DFT results

Compound; Symmetry; Functional; Result
K8Zr18N27; P-3m1; r²SCAN; energy of formation -1.5 eV per atom
Na3SeF; Pm-3m; r²SCAN; volume 18 Å³ per atom